r2SCAN gives RuReSiP [P21] a bulk modulus of 207 GPa. HSE06 predicts that IrSiAs [Pmn21] has a calculated band gap of 0.32 eV.